monoclinic HfO2 (P21/c), substitutional Zr impurity at the Hf site adjacent to a substitutional Ti impurity at the Hf site, -2 charge state, S = 1, near-C1 symmetry; r2SCAN on HSE06 geometries; net spin on all the Hf atoms 0.16 electrons; net spin on all the O atoms 0.29 electrons; net spin on all the Ti atoms 1.51 electrons; net spin on all the Zr atoms 0.03 electrons